Crystal & Symmetry & System & experiment & Functional & Remark & Result \\
\hline
hafnium carbide HfC & P63mc & vanadium atom occupying a Hf lattice site (3-fold site), 25% V-doped & - & optB88-vdW & - & calculated maximum bandgap in the neighbourhood of the Fermi energy 0.415 eV; calculated E_LUMO − E_HOMO 0.000 eV \\
intermetallic RuNiAl2(110) slab & P4/mmm & 4.2 Å thick & - & DFT-PBE & doubtful: it includes the strain energy of another functional's geometry & E_surf 2.1 J/m² \\
intermetallic PtCu2Al2 & - & (001) surface slab, ~13 Å thick ({110} of the parent tetragonal lattice) & - & DFT-PBE & - & a-axis lattice constant 3.814 angstrom; lattice constant b 8.066 angstrom; mean nearest-neighbor separation 2.511 angstrom; thickness between the outermost atoms 11.82 angstrom \\
Ba2ZrSnO6 & P4/mmm & N substituting for O (next to 2 Sn), 16.7% N & - & DFT-HSE06 & - & total magnetization of the cell 1 μ_B; maximum local spin moment 0.642 μ_B \\
scandium hafnium zirconium oxide Sc4HfZrO10 & Amm2 & - & - & SevenNet-0 (machine-learned potential) & - & V/N 14 Å³ per atom \\
cubic Ca3PCl3 & - & C atom occupying a P lattice site, substitution level 1/4 & - & MACE-MPA-0 (machine-learned potential) & - & substitutional energy 3.9 eV \\
MoSeTe & P3m1 & sheet, 2 layers & - & DFT-HSE06 & doubtful & electron affinity χ 4.7 eV \\
MgCd3Se2Te2 & P3m1 & (11-20) surface, 6.8 Å film & - & SevenNet-0 (machine-learned potential) & - & E_surf 0.2 J/m² \\
Re3WS6Se2 & P3m1 & - & - & PBE+D3(BJ) & - & mass per unit volume 8.530 g/cm^3; mean nearest-neighbor separation 2.414 angstrom; a-axis lattice constant 3.192 angstrom; c-axis length 24.11 angstrom; mean W–neighbor distance (6 nearest neighbors) 2.468 angstrom; mean Re–neighbor distance (6 nearest neighbors) 2.417 angstrom \\
Ge3Si3C2 & P3m1 & (11-20) surface, 8.4 Å film & - & DFT-PBE & doubtful: it includes the strain energy of another functional's geometry & E_surf 0.3 J/m² \\
Mg2GeSiN4 & P21 & neutral Mg vacancy (site 2 of 2), 32-atom cell, from the pure elements & - & DFT-PBE & doubtful: it includes the strain energy of another functional's geometry & defect formation enthalpy ΔH_f 6.2 eV \\
Ti2AlC MAX phase & P63/mmc & (10-10) surface, 5.3 Å film & - & DFT-PBE & - & mean nearest-neighbor separation 2.233 angstrom; film thickness measured between the outermost atomic centers 5.644 angstrom; minimum nearest-neighbour distance 2.038 angstrom \\
tantalum tungsten sulfide TaWS4 & Pmma & 2D sheet, thickness of 4 layers & - & PBE+D3(BJ) & - & mean nearest-neighbor separation 2.424 angstrom; thickness between the outermost atoms 21.16 angstrom; mean spacing of neighbouring layers 6.001 angstrom \\
tungsten molybdenum silicide WMoSi4 & - & (100) surface slab, t_film ≈ 8 Å, surface ∥ parent {001}_tet, Ge replacing the outermost Si & - & WC & - & DOS near E_F (about ±0.2 eV) 0.600 states/eV per atom \\
palladium arsenide Pd2As & P31m & Si atom occupying an As lattice site (site 1 of 2), substitution level 1/9 & - & DFT-r2SCAN & - & DOS near E_F (about ±0.4 eV) 0.462 states/eV per atom \\
La2OSe2 & Pnma & - & - & DFT-PBEsol & - & mass per unit volume 6.130 g/cm^3; mean nearest-neighbor separation 2.602 angstrom; a-axis lattice constant 16.22 angstrom; lattice constant b 4.144 angstrom; c-axis length 7.281 angstrom; mean Se–neighbor distance (3 nearest neighbors) 2.991 angstrom \\
SrTaNO2 & Pmc21 & (010) surface, 17.2 Å film & - & MACE-MPA-0 (machine-learned potential) & - & E_surf 1.4 J/m² \\
lanthanum aluminum oxide LaAlO3 & Imma & Zn atom occupying an Al lattice site, 12.5% Zn-doped & - & PBEsol+U & - & total magnetization of the cell 0.924 μ_B; maximum local spin moment 0.058 μ_B \\
alpha-CsCl & Pm-3m & - & a = 4.11 Å (CsCl type, form stable below 445 C) & DFT-PBEsol & - & a-axis lattice constant 4.063 angstrom \\
calcium magnesium hydride CaMgH4 & P21/m & - & - & PBE+D4 & - & harmonic mean of the directional hole effective masses 1.054 m₀ \\
CsKSBr3I3 & R3m & Rb atom occupying a Cs lattice site, substitution level 1/4 & - & HSE06@PBE & - & calculated maximum bandgap in the neighbourhood of the Fermi energy 1.478 eV; calculated E_LUMO − E_HOMO 1.478 eV \\
intermetallic BaHg(110) slab & Pm-3m & 17.3 Å thick & - & DFT-PBE & - & work function φ 2.5 eV \\
InPS4 & I-4 & Sn atom occupying a P lattice site, substitution level 1/5 & - & DFT-PBEsol & doubtful: it includes the strain energy of another functional's geometry & substitutional energy 1.5 eV \\
zinc-blende BeS(110) slab & - & 15.5 Å thick & - & DFT-PBE & - & E_surf 0.6 J/m² \\
InGaSSe & R3m & - & - & PET-MAD-S 1.6+D3(BJ) (machine-learned potential) & - & elastic stiffness c44 11.23 GPa \\
PbSbS2Br & C2/m & Cl atom occupying a S lattice site (4-fold site), substitution level 1/12 & - & DFT-PBEsol & - & substitutional energy -0.2 eV \\
Ta2NbP3 & Amm2 & (010) surface, 6.6 Å film & - & DFT-r2SCAN & doubtful: the cells may differ in a second way, such as a distortion that only some of them made, so their differences needn't come from the stated change & DOS near E_F (about ±0.2 eV) 0.513 states/eV per atom \\
Si2C3(001) slab & C2/m & 16.9 Å thick & - & DFT-PBEsol & - & mean nearest-neighbor separation 1.686 angstrom; film thickness measured between the outermost atomic centers 16.98 angstrom; minimum nearest-neighbour distance 1.362 angstrom \\
intermetallic RuCuAl4(11-20) slab & R-3m & 6.2 Å thick & - & DFT-r2SCAN & - & work function φ 4.4 eV \\
lithium lanthanum silicide Li3La3Si4 & Amm2 & - & - & DFT-PBEsol & - & formation enthalpy -0.3 eV/atom \\
cadmium palladium silicide CdPd7Si4 & Cm & intermediate pair & - & DFT-PBE & doubtful: the cells may differ in a second way, such as a distortion that only some of them made, so their differences needn't come from the stated change & DOS near E_F (about ±0.4 eV) 0.308 states/eV per atom \\
indium telluride InTe & C2/m & - & - & DFT-PBEsol & - & minimum nearest-neighbour distance 2.823 angstrom \\